## Co4V5Ge4 (No. 215)
DFT (r2SCAN) results
net magnetic moment: 0.08 μB per atom

## NaBaPt2As2 (P-3m1)
DFT (r2SCAN) results
net magnetic moment: 0.00 μB per atom

## K2Na(OH)3·6H2O (No. 35)
r2SCAN+rVV10 results
net magnetic moment: 0.00 μB per atom

## VMgRbCl6 (No. 149)
r2SCAN+U results
net magnetic moment: 0.22 μB per atom

## Mg3FeGe2 (Cmmm)
DFT-PBE results
net magnetic moment: 0.00 μB per atom

## MnTlPO4 (No. 173)
r2SCAN+U results
net magnetic moment: 0.00 μB per atom

## VCs3O4 (No. 59)
DFT-PBE results
net magnetic moment: 0.00 μB per atom

## CrSbO4 (No. 65)
DFT (r2SCAN) results
net magnetic moment: 0.00 μB per atom